DFT results

With LDA+U, we obtain for a 2D slab of cobalt dibromide (two layers, turned 180°, Br over a deeper Br) a conduction band minimum below the vacuum level of 4.80 eV.
With DFT-LDA, we obtain for a 2D slab of hafnium disulphide (two layers, turned 180°, S over S) a conduction band minimum below the vacuum level of 5.52 eV.
With r2SCAN meta-GGA, we obtain for a 2D slab of InSbSe2Te (two layers, parallel, Te over In) (remark: doubtful) a conduction band minimum below the vacuum level of 5.80 eV.
Calculations on a 2D slab of lead(II) selenide (two layers, turned 180°, Pb over Pb) with DFT-LDA (remark: doubtful) yield a conduction band minimum below the vacuum level of 5.70 eV.